Simulation summary

DFT (PBEsol) gives Hg2Tl4SeS (P2/m) an incompressibility of 21 GPa.
MACE-MPA-0 (machine-learned potential) predicts that TiCoCu (P4/nmm) has an incompressibility of 149 GPa.
MACE-MPA-0 (machine-learned potential) gives BaGaP2O8 (C2/m) an incompressibility of 62 GPa.
DFT (PBEsol) gives Y3BiO6 (R-3) an incompressibility of 140 GPa.
DFT (PBEsol) predicts that Ta8Ru3In (P4/mmm) has an incompressibility of 208 GPa.
PET-OMAD-S (machine-learned potential) gives Ga5PAs3Sb (Imm2) an incompressibility of 63 GPa.
PET-OMat-S (machine-learned potential) predicts that Co2Ni3Al3 (P4/mmm) has an incompressibility of 162 GPa.
r2SCAN+D3(BJ) predicts that SeO2 (P1) has an incompressibility of 23 GPa.
DFT (PBEsol) predicts that Ni7Ag2 (P-62m) (lattice fixed to that of Ni7Cu2) has an incompressibility of 322 GPa.
EAM (force field) gives Fe3Pd (Pmmn) an incompressibility of 140 GPa.
SevenNet-l3i5 (machine-learned potential) gives CoNi2Pb (P4/mmm) an incompressibility of 137 GPa.
PET-MAD-S 1.6+D3(BJ) (machine-learned potential) gives BaSrCaPbSe4 (P1) an incompressibility of 48 GPa.
MEAM (force field) predicts that Cr3Ni (Pm-3n) has an incompressibility of 197 GPa.
PET-OMat-S (machine-learned potential) gives LiTiRhSn (F-43m) an incompressibility of 129 GPa.
hybrid DFT (HSE06) gives InAl4P2As3 (I-4m2) an incompressibility of 78 GPa.
PET-MAD-S 1.6 (machine-learned potential) gives Au2AgSn4 (R-3m) an incompressibility of 70 GPa.